DFT results

With revPBE, we obtain for elpasolite Rb₂NaCoF₆ (1 1 0) (6.1-Å-thick slab) (remark: doubtful: the cell isn't fully relaxed) a specific surface energy of 0.36 J/m^2.
Calculations on a film with its surfaces parallel to the (010) planes of PtNiSi₂ (~12 Å thick, indexed on the ordered crystal's axes) with PBEsol yield a DOS within ~0.2 eV of E_F of 0.506 states/eV per atom.
With HSEsol, we obtain for SnSiO₄ (1 0 0) (space group I-4) (5.3-Å-thick slab) an E_vac − E_VBM of 8.98 eV.
With PBE, we obtain for RuIr (1 1 0) (space group P4/mmm) (5.7-Å-thick slab) a DOS within ~0.2 eV of E_F of 1.442 states/eV per atom.
Calculations on a neutral Zr vacancy (next to 4 C and 2 N) in Zr4C3N (space group Pm-3m) (32-atom cell) with PBE yield a DOS within ~0.4 eV of E_F of 0.199 states/eV per atom.
Calculations on zinc-blende boron phosphide (1 1 0) (4.8-Å-thick slab) with PBE yield a specific surface energy of 1.97 J/m^2.
Calculations on Cu3TaTe2Se2 (space group Cmm2) with PBEsol yield a formation energy of -0.35 eV/atom.
Calculations on L12 Pt₃Zn (1 1 1) (space group Pm-3m) (8.9-Å-thick slab) with PBEsol yield a work function Φ of 5.33 eV.
With PET-MAD-S 1.6+D3(BJ) (machine-learned potential), we obtain for a 2D sheet of InGaSSe (space group R3m) (1L) a formation energy of -0.65 eV/atom.
Calculations on neutral antisite ruthenium on the iridium sublattice (Ru_Ir) in TiRuIrAl (space group P4mm) (vs. pure elements, 32 atoms/cell) with PW91 (remark: doubtful: it includes the strain energy of another functional's geometry) yield a defect formation energy of 0.00 eV.
Calculations on a neutral indium vacancy defect (Vac_In) (site 1 of 3) in In₃AlN₄ (space group P3m1) (vs. pure elements, 32 atoms/cell) with PW91 (remark: doubtful: it includes the strain energy of another functional's geometry) yield a defect formation energy of 5.99 eV.
With revPBE+D3, we obtain for Be₂CdZnTeSe₃ (space group Cm) a m_e* of 0.18 m_e.
With optB88-vdW, we obtain for a 2D sheet of CdH₂O₂ (space group P-3m1) (2-layer slab) (remark: doubtful) a hole conductivity effective mass (directional harmonic mean) of 1.170 m_e.
Calculations on the (0001) surface of ilmenite CdSnO3 (space group R-3) (10.0 Å film) with PBE+D3 (remark: doubtful: it includes the strain energy of another functional's geometry) yield a specific surface energy of 0.88 J/m^2.
Calculations on HfNbC2 (space group P-6m2) with PBE yield a θ_D from elastic constants of 550.0 K.
With PBE, we obtain for RhPd (1 1 0) (space group P4/mmm) (11.5-Å-thick slab) (remark: doubtful: it includes the strain energy of another functional's geometry) a specific surface energy of 2.01 J/m^2.